Computed values

Formula & Case & Method & Remark & Result \\
\hline
stack of SiO2 on relaxed Si0.75Ge0.25(001) & heterointerface 2 & TASK & one small model of the interface; the alloy is an ordered stand-in; the same calculation in HSE06 missed its lab check & valence band offset (VBM of Si0.75Ge0.25 less that of amorphous SiO2) 3.80 eV; conduction band offset (CBM of amorphous SiO2 less that of Si0.75Ge0.25) 3.76 eV \\
stack of HfO2/SiO2 on Si(001) (model 2) & interface 3, the second interface of SiO2 with HfO2 & r2SCAN & one small model of the interface; the same calculation in HSE06 missed its lab check & valence band offset (VBM of amorphous SiO2 less that of amorphous HfO2) -0.74 eV; conduction band offset (CBM of amorphous HfO2 less that of amorphous SiO2) -1.18 eV \\
polar α-In2Se3-type monolayer In2S3 covered with a monolayer of HfSe2 & commensurate 1×1 on 1×1 cell with the polar layer strained, its dipole moment away from HfSe2, contact on its octahedrally coordinated side & optB86b-vdW & not checked against measurements; rough, as the gap is nearly or fully closed & valence band offset (HfSe2's edge minus the polar layer's) 1.202 eV; valence band edge of HfSe2 relative to the vacuum below the polar layer -4.258 eV; conduction band offset (HfSe2's edge minus the polar layer's) 0.389 eV; conduction band edge of HfSe2 relative to the vacuum below the polar layer -3.812 eV \\
SiO2/Si(111) system & heterointerface 2 & HISS & one small model of the interface; the same calculation in HSE06 missed its lab check & valence band offset (VBM of Si less that of amorphous SiO2) 4.15 eV; conduction band offset (CBM of amorphous SiO2 less that of Si) 2.99 eV \\
heterobilayer with BN on top of polar CuInP2Se6 & √7×√7 on 1×1, 19° twist, polar layer lattice-matched by strain, its polarization P directed toward BN, contact at its Cu-side surface & r²SCAN+rVV10 & not checked against measurements & valence band offset (BN's edge minus the polar layer's) -0.394 eV; valence band edge of BN relative to the vacuum below the polar layer -6.592 eV; conduction band offset (BN's edge minus the polar layer's) 3.730 eV; conduction band edge of BN relative to the vacuum below the polar layer -1.301 eV \\
Hf0.5Zr0.5O2/SiO2 bilayer on Si(001) & interface 4, the lower (001) face of Si against SiO2 & r2SCAN & one small model of the interface; the same calculation in HSE06 missed its lab check & valence band offset (VBM of Si less that of amorphous SiO2) 3.19 eV; conduction band offset (CBM of amorphous SiO2 less that of Si) 2.42 eV \\
a stack of GeO2 on Ge(110) & interface 1 & r2SCAN & one small model of the interface; the same calculation in HSE06 missed its lab check & valence band offset (VBM of Ge less that of amorphous GeO2) 2.54 eV; conduction band offset (CBM of amorphous GeO2 less that of Ge) 1.13 eV \\
a-La2O3/a-HfO2 interface system & heterointerface 2 & HISS & one small model of the interface; the same calculation in HSE06 missed its lab check & valence band offset (VBM of amorphous La2O3 less that of amorphous HfO2) 0.89 eV; conduction band offset (CBM of amorphous HfO2 less that of amorphous La2O3) 0.11 eV \\
heterobilayer with WS2 on top of polar CuBiP2S6 & 2×2/1×1 stack, matching strain applied to the polar layer, its Cu-free side facing WS2 and its polarization P pointing away & r²SCAN+rVV10 & not checked against measurements & valence band offset (WS2's edge minus the polar layer's) 0.563 eV; valence band edge of WS2 relative to the vacuum below the polar layer -5.566 eV; conduction band offset (WS2's edge minus the polar layer's) 0.180 eV; conduction band edge of WS2 relative to the vacuum below the polar layer -3.679 eV \\
stack of Al2O3 on In0.5Ga0.5As(110) & interface 1, the upper (110) face of In0.5Ga0.5As against Al2O3 & HSE06 & one small model of the interface; the alloy is an ordered stand-in; this method missed its lab check & valence band offset (VBM of In0.5Ga0.5As less that of amorphous Al2O3) 4.11 eV; conduction band offset (CBM of amorphous Al2O3 less that of In0.5Ga0.5As) 0.81 eV \\
a-HfO2/a-InGa3Zn2O8 interface system & heterointerface 2 & r2SCAN & one small model of the interface; the same calculation in HSE06 missed its lab check & valence band offset (VBM of amorphous InGa3Zn2O8 less that of amorphous HfO2) 0.08 eV; conduction band offset (CBM of amorphous HfO2 less that of amorphous InGa3Zn2O8) 2.66 eV \\